DFT-r2SCAN predicts that Mg₃Mn₄Si₄ (Immm) (elements: Mn and Si) has an energy of the cheapest swap of Mn and Si of 1.21 eV.